DFT results

AlHCl₂ adsorbed on the Al-terminated Al₃Ta(110) surface by RPBE//rev-vdW-DF2 (remark: the same calculation in rev-vdW-DF2 missed its lab check on binding energies) → adsorption free energy in the harmonic approximation at 200 °C and 10 Pa -0.18 eV, adsorption free energy in the harmonic approximation at 300 °C and 10 Pa 0.08 eV, adsorption free energy in the harmonic approximation at 400 °C and 10 Pa 0.33 eV
Ir(111) with adsorbed SiHCl₃ by r²SCAN+rVV10//rev-vdW-DF2 (remark: the same calculation in rev-vdW-DF2 missed its lab check on binding energies; some starts fell apart, so it may be short-lived) → adsorption free energy in the harmonic approximation at 200 °C and 10 Pa 0.55 eV, adsorption free energy in the harmonic approximation at 300 °C and 10 Pa 0.78 eV, adsorption free energy in the harmonic approximation at 400 °C and 10 Pa 1.01 eV